Simulation summary

compound	system	theory	remark	surface energy (mean of both faces, relative to the crystal and free HCl at 0 K) [J/m2]	energy relative to the bulk monoclinic (P21/c) phase and free HCl at 0 K [meV per cation]	energy change from the bare film (per HCl taken up, negative if favorable) [eV]
unsupported 6-cation-layer ZrO₂ (100) slab cleaved from the monoclinic P21/c phase	with 1 HCl taken up on each face per 28 Å² cell	one-shot HSE06 on r2SCAN+rVV10 orbitals and geometries	not checked against measurements	0.60	173.4	-1.771